Crystal	Space group	Case	Theory	Remark	Result
LaY4Au5	-	(110) film, about 10 Å thick, with Cu for the outermost Au	r2SCAN	-	density of states within about 0.2 eV of the Fermi level 0.891 states/eV per atom
Ru2Co2NiAl5	-	(11-20)-oriented slab, about 8 Å thick (on the ordered crystal's own axes), with Ga for the outermost Al	HISS	-	density of states within about 0.2 eV of the Fermi level 0.315 states/eV per atom
Rb2ZrCl4Br2	C2/m	(010)-oriented surface, 14.5 Å film	PBEsol	-	surface energy 0.07 J/m2
BaPtZn3	I4mm	(100)-oriented surface, 4.4 Å film	LDA	doubtful: the cells may differ in a second way, such as a distortion that only some of them made, so their differences needn't come from the stated change	work function 1.94 eV
RuIr3	C2/m	indium-on-iridium substitution (site 3 of 3), 1 in 24	PBEsol	-	density of states within about 0.4 eV of the Fermi level 0.893 states/eV per atom
Y6Au5Sn	Cmmm	neutral native yttrium interstitial, 36-atom cell, from the pure elements	HSE06	doubtful: it includes the strain energy of another functional's geometry	defect formation energy 3.06 eV
Ti2Sn	Pnma	(001) surface, 17.1 Å film	PBEsol	-	density of states within about 0.2 eV of the Fermi level 1.100 states/eV per atom
ordered HfGa0.5Al1.5	R-3m	neutral aluminum antisite on the hafnium site, 24-atom cell	rev-vdW-DF2	-	density of states within about 0.4 eV of the Fermi level 0.383 states/eV per atom
Nb2Co3Al	P63/mmc	(10-10)-oriented surface, 12.6 Å film	HSE06	-	density of states within about 0.2 eV of the Fermi level 0.680 states/eV per atom
SrAuZn3	I4mm	-	PET-OMat-S (machine-learned potential)	without LO-TO splitting	top optical phonon 166 cm-1
Li2TlI3	P-4m2	-	r2SCAN	-	lattice constant a 4.367 Å; lattice constant c 10.91 Å
Zr3S2Se4	C2/m	freestanding sheet, 3 layers	SevenNet-0+D3(BJ) (machine-learned potential)	-	cleavage energy 0.45 J/m2